When maldonite (Au2Bi) is calculated with DFT-r2SCAN, the states at the Fermi level is 0.21 per eV per atom.

When La6GeAs2Se3 in C2/m is calculated with r2SCAN+rVV10, the states at the Fermi level is 0.33 per eV per atom.

We ran r2SCAN+rVV10 on Ni5IrTe12 in C2/m and found that its states at the Fermi level is 0.46 per eV per atom.

When SrCuAu4Zn2 in R-3m is calculated with DFT-r2SCAN, the states at the Fermi level is 0.32 per eV per atom.

We ran DFT-r2SCAN on Y2Ir5GeB2 in P4/mbm and found that its states at the Fermi level is 0.24 per eV per atom.

We ran DFT-r2SCAN on Y5Ag3 intermetallic in P4/mmm and found that its states at the Fermi level is 0.62 per eV per atom.

When Y8Ge5Te in I-4 is calculated with DFT-r2SCAN, the states at the Fermi level is 0.55 per eV per atom.

When Y8CoAu2 intermetallic in C2/m is calculated with DFT-r2SCAN, the states at the Fermi level is 0.68 per eV per atom.